With HSE06 on r²SCAN+rVV10 geometries, we obtain for h-BN-like GaN with 8.33% In substitution on the cation sublattice, layers constrained to be planar (clamped to the wurtzite phase's (0001) plane at -3% biaxial strain, one quasi-random Ga44In4N48 cell) (remark: not checked against measurements) a highest filled level relative to the wurtzite film's (aligned at the anions) of -0.06 eV and a lowest empty level relative to the wurtzite film's (aligned at the anions) of -0.67 eV.

Calculations on layered hexagonal (held flat) Al0.75Sc0.25N with O on 6.25% of the anion sites and compensating vacancies on 2.08% of the cation sites (clamped to the wurtzite phase's (0001) plane at +2% biaxial strain, one quasi-random Al35Sc12N45O3 cell) with HSE06 on r²SCAN+rVV10 geometries (remark: not checked against measurements) yield a highest filled level relative to the wurtzite film's (aligned at the anions) of 1.04 eV and a lowest empty level relative to the wurtzite film's (aligned at the anions) of -0.29 eV.

Calculations on GaN in the flat-layer P6_3/mmc-type hexagonal structure (planarity imposed), with Mg on 16.7% and Si on 16.7% of cation sites (clamped to the wurtzite phase's (0001) plane at +2% biaxial strain, one quasi-random Ga32Mg8Si8N48 cell) with HSE06 on r²SCAN+rVV10 geometries (remark: not checked against measurements) yield a highest filled level relative to the wurtzite film's (aligned at the anions) of 0.33 eV and a lowest empty level relative to the wurtzite film's (aligned at the anions) of 0.30 eV.

Calculations on GaN in the flat-layer P6_3/mmc-type hexagonal structure (planarity imposed), with Mg on 8.33% and Si on 8.33% of cation sites (clamped to the wurtzite phase's (0001) plane at +2% biaxial strain, one quasi-random Ga40Mg4Si4N48 cell) with HSE06 on r²SCAN+rVV10 geometries (remark: not checked against measurements) yield a highest filled level relative to the wurtzite film's (aligned at the anions) of 0.44 eV and a lowest empty level relative to the wurtzite film's (aligned at the anions) of 0.32 eV.